[AM05] rocksalt FeO: magnetization M = 2.00 μB/atom
[PBEsol+D3(BJ)] Ga2TeSe in P-6m2: calculated HOMO-LUMO gap = 0.116 eV